First-principles data

compound  case  functional  result
the second transition state in the aqueous oxidation of the Si-Si bond of SiHF2-SiH3 (a cluster model of silicon) by H2O2 with HCl  3 further explicit waters, etchant at 1 mol/L, its parts already together, multistep oxidation; at this point: 2 Si-O bonds form, Si-Si breaks, O-O breaks and H transfer  ωB97M-V/SMD//B3LYP-D4  WBI of the Si–Si bond to the leaving group 0.74; charge of the central Si in Knizia's intrinsic atomic orbital scheme 1.40 e; net atomic charge of the leaving Si from IAO population analysis 0.33 e; Si-O WBO (bond being formed) 0.04
the second intermediate in the aqueous oxidation of the Si-Si bond of Si(OH)3-Si(SiH3)(GeH3)2 (a cluster model of SiGe) by peracetic acid  3 further explicit waters, etchant at 1 mol/L, multistep oxidation; at this point: adduct  ωB97M-V/SMD//B3LYP-D4  WBI of the Si–Si bond to the leaving group 0.81; charge of the central Si in Knizia's intrinsic atomic orbital scheme 1.55 e; net atomic charge of the leaving Si from IAO population analysis -0.18 e